First-principles data

Within AM05, NaCaLaCl6 [P312] (remark: without LO-TO splitting) is found to have a highest optical phonon frequency at Γ of 260 cm⁻¹.